DFT results

Calculations on an O atom (bonded to 1 Ga and 2 Zn; 2.61 Å from the defect) at an O vacancy with one H 2.8 Å away (charge -1; as H on metal; the missing O was bonded to 2 Ga and 1 Zn; the metals nearest to the vacant site are Ga at 1.5 Å, Zn at 1.9 Å, Ga at 2.1 Å, Zn at 3.3 Å and Ga at 3.4 Å) in amorphous gallium-zinc oxide (1:1 Ga:Zn) with DFT-r2SCAN (remark: such values missed their lab check; a learned potential made the glass; metals trap two of the electrons) yield a NQCC C_Q for ¹⁷O of 4.67 MHz and a η (EFG) of 0.62. Calculations on an O atom (bonded to 2 In and 2 Zn; 3.83 Å from the defect) at interstitial H (charge +1; as a hydroxyl; nearest metals In at 2.4 Å, Zn at 2.5 Å, Zn at 2.6 Å, In at 2.6 Å and In at 2.6 Å) in amorphous multicomponent oxide with In, Ga and Zn cations in a mole ratio of 3:1:1 with HSE06 on r2SCAN geometries (remark: such values missed their lab check; a learned potential made the glass) yield a NQCC C_Q for ¹⁷O of 2.49 MHz. With DFT-r2SCAN, we obtain for an O atom (bonded to 2 In and 1 Ga at 1.88 to 2.55 Å) in amorphous indium-gallium oxide (2:1 In:Ga) (pristine structure from quench run 8) (remark: such values missed their lab check; a learned potential made the glass) a NQCC C_Q for ¹⁷O of -5.05 MHz and a η (EFG) of 0.85. With LAK on r2SCAN geometries, we obtain for an O atom (bonded to 3 Ga; 3.61 Å from the defect) at interstitial H (charge -1; as a hydroxyl; nearest metals Ga at 2.4 Å, Ga at 2.5 Å, Ga at 2.8 Å, Ga at 3.0 Å and Ga at 3.2 Å) in amorphous Ga-Zn oxide (Ga:Zn = 5:1) (remark: such values missed their lab check; a learned potential made the glass; metals trap two of the electrons; includes a lasting rearrangement of the glass) a NQCC C_Q for ¹⁷O of 4.90 MHz. Calculations on an O atom (bonded to 1 In and 2 Ga; 3.69 Å from the defect) at an O vacancy holding one H (charge +1; as H on metal; the missing O was bonded to 2 In, 1 Ga and 1 Zn; nearest metals Ga at 2.1 Å, In at 2.2 Å, Zn at 2.3 Å, In at 2.9 Å and Ga at 3.5 Å) in amorphous In-Ga-Zn oxide (In:Ga:Zn = 2:3:1) with HSE06 on r2SCAN geometries (remark: such values missed their lab check; a learned potential made the glass) yield a NQCC C_Q for ¹⁷O of 5.41 MHz. Calculations on an O atom (bonded to 1 In and 2 Ga; 2.82 Å from the defect) at interstitial H (charge -1; as H on metal; nearest metals Ga at 1.5 Å, Ga at 2.6 Å, Ga at 2.7 Å, In at 2.8 Å and Ga at 3.1 Å) in amorphous indium-gallium oxide (1:5 In:Ga) with DFT-r2SCAN (remark: such values missed their lab check; a learned potential made the glass; usually not the lowest form at this charge; includes a lasting rearrangement of the glass; the sign means little, as η is near 1) yield a NQCC C_Q for ¹⁷O of 4.84 MHz and a η (EFG) of 0.92. Calculations on an O atom (bonded to 4 In at 2.06 to 2.63 Å) in amorphous indium-zinc oxide (5:1 In:Zn) (pristine structure from quench run 3) with HSE06 on r2SCAN geometries (remark: such values missed their lab check; a learned potential made the glass) yield a NQCC C_Q for ¹⁷O of 1.74 MHz. With LAK on r2SCAN geometries, we obtain for an O atom (bonded to 2 In and 1 Ga; 1.71 Å from the defect) at interstitial H (charge -1; as a hydroxyl; nearest metals Ga at 2.3 Å, Ga at 2.5 Å, In at 2.5 Å, Ga at 2.9 Å and In at 3.0 Å) in amorphous In-Ga oxide (In:Ga = 1:2) (remark: such values missed their lab check; a learned potential made the glass; metals trap two of the electrons, and in HSE06 such forms are almost never as stable as charge +1; includes a lasting rearrangement of the glass) a NQCC C_Q for ¹⁷O of -3.06 MHz.